1. SiO2 (amorphous), one Ar atom, passing through a ring of 9 Si and 9 O at one periodic cell's bottleneck, centred 2.57 Å from the nearest atom of the undisturbed structure, closest contact 2.78 Å between Ar of the gas and O of the glass: r2SCAN+rVV10 (remark: not checked against measurements; a learned potential made the glass) gas permeation barrier, taken as the maximum insertion energy along the easiest path through the glass with respect to the free gas 0.15 eV, migration energy E_m (deepest site to the peak of the lowest-barrier path across the glass) 0.40 eV, zero-point energy correction to the permeation barrier 0.02 eV
2. methyl-terminated OSG (SiCOH) with Me/Si ≈ 0.67 (Si27C18O45H54 cell), one H2O molecule, at the bottleneck of one simulation cell, centered 2.37 Å from the nearest atom of the unperturbed glass, shortest guest–host contact H···H 2.08 Å: PBE0-D3(BJ) on r2SCAN+rVV10 geometries (remark: not checked against measurements; the glass is a bond-switching model; a lower path may be missing) gas permeation barrier, taken as the maximum insertion energy along the easiest path through the glass with respect to the free gas -0.17 eV, migration energy E_m (deepest site to the peak of the lowest-barrier path across the glass) 0.33 eV
3. amorphous Si4O5N2, one HCl molecule, at one cell's bottleneck, in a ring of 7 Si, 1 N and 6 O atoms, centred 2.02 Å from the nearest atom of the undisturbed glass, closest contact H to O 2.05 Å: rev-vdW-DF2 on r2SCAN+rVV10 geometries (remark: not checked against measurements; a learned potential made the glass; for the intact gas, which may also react with the glass) gas permeation barrier, taken as the maximum insertion energy along the easiest path through the glass with respect to the free gas 2.82 eV, migration energy E_m (deepest site to the peak of the lowest-barrier path across the glass) 3.26 eV
4. amorphous SiOCN with 11% H (modelled as Si40O40N18C10H14), one CO molecule, at one cell's bottleneck, in a ring of 9 Si, 2 C, 4 N and 3 O atoms, centred 1.94 Å from the nearest atom of the undisturbed glass, closest contact C to H 2.32 Å: rev-vdW-DF2 on r2SCAN+rVV10 geometries (remark: not checked against measurements; the glass is a bond-switching model; for the intact gas, which may also react with the glass) gas permeation barrier, taken as the maximum insertion energy along the easiest path through the glass with respect to the free gas 1.10 eV, migration energy E_m (deepest site to the peak of the lowest-barrier path across the glass) 1.49 eV
5. amorphous HfSiO4, one N2 molecule, at one cell's bottleneck, centred 1.55 Å from the nearest atom of the undisturbed glass, closest contact N to O 2.42 Å: PBE0-D3(BJ) on r2SCAN+rVV10 geometries (remark: not checked against measurements; a learned potential made the glass; bonds of the glass change; what the saddle joins is unconfirmed; the top is approximate, as no saddle converged) gas permeation barrier, taken as the maximum insertion energy along the easiest path through the glass with respect to the free gas 1.94 eV, migration energy E_m (deepest site to the peak of the lowest-barrier path across the glass) 1.93 eV
6. borophosphosilicate glass (BPSG) with 3 B and 2 P atoms per 14 Si atoms (Si28B6P4O75 cell), one Cl2 molecule, at one cell's bottleneck, in a ring of 7 Si, 3 B, 1 P and 11 O atoms, centred 1.73 Å from the nearest atom of the undisturbed glass, closest contact Cl to B 2.62 Å: r2SCAN on r2SCAN+rVV10 geometries (remark: not checked against measurements; the glass is a bond-switching model; bonds of the glass change) gas permeation barrier, taken as the maximum insertion energy along the easiest path through the glass with respect to the free gas 2.09 eV, migration energy E_m (deepest site to the peak of the lowest-barrier path across the glass) 2.10 eV
7. amorphous organosilica (SiCOH) with a quarter of its siloxane linkages replaced by Si-CH2-Si (represented by Si32C16O48H32), one CO2 molecule, passing through a ring of 8 Si, 2 C and 6 O at one cell's bottleneck, centered 1.58 Å from the nearest atom of the glass before gas insertion, closest approach O to H 2.32 Å: rev-vdW-DF2 on r2SCAN+rVV10 geometries (remark: not checked against measurements; the glass is a bond-switching model) gas permeation barrier, taken as the maximum insertion energy along the easiest path through the glass with respect to the free gas 0.57 eV, migration energy E_m (deepest site to the peak of the lowest-barrier path across the glass) 0.93 eV
8. Al3O3N (amorphous), one Ar atom, within a ring of 5 Al, 1 N and 4 O at a single cell's bottleneck, centred 0.71 Å from the nearest atom of the undeformed glass, tightest contact 2.36 Å between Ar and Al: PBE0-D3(BJ) on r2SCAN+rVV10 geometries (remark: not checked against measurements; a learned potential made the glass; bonds of the glass change; one of the path's saddles is unconfirmed, so the barrier may be too low) gas permeation barrier, taken as the maximum insertion energy along the easiest path through the glass with respect to the free gas 5.12 eV, migration energy E_m (deepest site to the peak of the lowest-barrier path across the glass) 3.19 eV